Calculations on the aqueous cleavage of the Ge-Ge bond of GeH2(GeH3)-GeH3 (a cluster model of germanium) by HF2⁻ (1 further explicit water, etchant at 1 mol/L, direct path with no adduct) with ωB97M-V/C-PCM//B3LYP-D4 (remark: this method missed its lab check; a lower path may exist; with so few waters the barrier may be far off; ωB97M-V's barriers for Ge and SiGe are far above those from measured etch rates) yield a ΔG‡ at 25 °C (maximum rise in G from the reactants or any prior minimum) of 147.6 kJ/mol and a log10 of the per-bond transition state theory rate in s⁻¹ at 25 °C in 1 M etchant of -13.1. With RPBE on rescaled r2SCAN geometries, we obtain for a single C atom inserted into amorphous Ru70Ta30 (averaged over supercells, no ZPE correction) (remark: not checked against measurements; a learned potential made the glass) a heat of solution per atom at the most favorable site, relative to diamond of -0.18 eV.